Calculated properties

r2SCAN+U gives Y2MnFeO6 (#14) an energy of the FM state above the lowest magnetic order (collinear or noncollinear) of 80 meV per magnetic atom.